DFT results

With r2SCAN and HSE06, we obtain for triclinic PdAgBaF<sub>6</sub> [P1] a max. thickness-shear k² of 2.5 %, a highest e<sub>31</sub>,f under substrate clamping of 0.42 C/m² and a highest piezoelectric harvester figure of merit of 1.7 GPa.
Calculations on hexagonal Co<sub>7</sub>W [P-6m2] with DFT (r2SCAN) yield an average on-site force constant of W of 214 N/m and an average on-site force constant of Co of 155 N/m.